Computed values

The (110) surface of PdAu3In (Cmcm) (8.0 Å film) was studied in r2SCAN+SOC, where its density of states within about 0.2 eV of the Fermi energy equals 0.360 states/eV per atom.
A (110)-oriented film of Ag5 Zr3 (~7 Å thick, outermost Ag replaced by Au) was studied in optB88-vdW, where its density of states within about 0.2 eV of the Fermi energy equals 0.671 states/eV per atom.
A two-dimensional crystal of monoclinic Mo2 Se6 Ta1 (Cm) (N = 2 layers) was studied in vdW-DF2, where its density of states within about 0.2 eV of the Fermi energy equals 0.443 states/eV per atom.
a (010)-oriented orthorhombic Ba3 Ca1 Mg1 surface (Cmcm) (12.1 Å thick film) was studied in DFT (r2SCAN), where its density of states within about 0.2 eV of the Fermi energy equals 1.500 states/eV per atom.
The (100) surface of Hf2PtAu (P21/m) (10.2 Å film) was studied in hybrid DFT (HSE06) (remark: doubtful), where its density of states within about 0.2 eV of the Fermi energy equals 0.466 states/eV per atom.
a (001)-oriented orthorhombic Sn2 Y1 Zn2 surface (Cmcm) (4.3 Å thick film) was studied in DFT-LDA (remark: doubtful), where its density of states within about 0.2 eV of the Fermi energy equals 0.678 states/eV per atom.
a (10-10)-oriented trigonal Cu1 Ni1 Sn2 surface (P-3m1) (13.9 Å thick film) was studied in r2SCAN+rVV10, where its density of states within about 0.2 eV of the Fermi energy equals 0.459 states/eV per atom.
Within DFT (r2SCAN), a (010) film of Hf5TaC6 (about 15 Å thick ({110} on the underlying cubic axes), with Si for the outermost C) is found to have a density of states within about 0.2 eV of the Fermi energy of 0.314 states/eV per atom.